Compound	Space group	Method	Remark	Result	expt.
Sr2GeN2	Cmce	r2SCAN+rVV10	-	density 4.94 g/cm³; decomposition energy ΔE$_d$ (compound minus competing phases) 8 meV/atom; cohesive energy 4.38 eV per atom; DOS at E$_F$ 0.05 per eV per atom	-
CeIr3Si2	Imma	PBE	-	formation energy -0.9 eV per atom	-
EuH$_2$B$_2$O$_3$	P6$_3$cm	r2SCAN	-	density 5.16 g/cm³; decomposition energy ΔE$_d$ (compound minus competing phases) 13 meV/atom; cohesive energy 5.49 eV per atom	-
HfLuO$_3$F	P2$_1$	HSE06	-	calculated E$_g$ 6.2 eV	-
FeNaGe$_2$O$_6$	C2/c	r2SCAN+U	-	current spin polarization along the optimal direction 0.0 %; maximal altermagnetic spin-splitting energy 0.00 eV; average altermagnetic spin splitting 0.000 eV	-
W$_5$In$_6$O$_{24}$	P2	r2SCAN	-	total magnetic moment per atom 0.0 μB/atom	-
TbNiAl2 intermetallic	Cmcm	r2SCAN	-	bulk modulus 97 GPa	-
PrMn2Sb3O12	P3	r2SCAN	4f moments left out; the magnetic order is undecided	largest atom-resolved magnetic moment 4.17 μB; spontaneous magnetization 0.10 T; energy gain of the FM state over the most stable alternative spin configuration -6 meV per magnetic atom	-
Mn3O2F2	P-4m2	r2SCAN+U	-	formation energy -2.3 eV per atom	-
Li2PdTl intermetallic	F-43m	PBE	-	total magnetic moment per atom 0.0 μB/atom	-
Mg$_4$S$_3$Br$_2$	P$\bar{3}$m1	HSE06	-	calculated E$_g$^dir 4.92 eV	-
K2HfCl6	Fm-3m	HSEsol	-	atomic volume 28 Å3/atom	-
SrCaAg2P2	Pnnm	HSE06	-	calculated E$_g$^dir 0.77 eV; density 5.04 g/cm³; decomposition energy ΔE$_d$ (compound minus competing phases) 24 meV/atom	-
VLiF$_3$	Pmn2$_1$	r2SCAN+U	-	formation energy -3.0 eV per atom	-
CuLi$_2$O$_2$	C2/m	r2SCAN	-	density 3.96 g/cm³; decomposition energy ΔE$_d$ (compound minus competing phases) 31 meV/atom	CuLi2O2 (Immm): density = 3.68 g/cm³ (single crystal, X-ray diffraction)
anhydrite II (CaSO$_4$)	-	G0W0 with the Bethe-Salpeter equation (from r2SCAN)	estimated for the indirect exciton, with the direct one at 9.01 eV	calculated optical energy gap from BSE on top of G0W0 8.49 eV	-